Task: estimate the r2SCAN+rVV10 result for ZrO2:(Y,F) in the polar Pca2₁ phase, 12.5% cation-site Y and 6.25% anion-site F (unstressed, one Zr28Y4O60F4 SQS, uniform polarization inversion, polar → tetragonal → reversed polar) (remark: the tetragonal structure is distorted).
Answer: mean anion displacement between the two polarization states, relative to the cations 0.554 Å and Z* of an anion averaged over its travel -1.84 e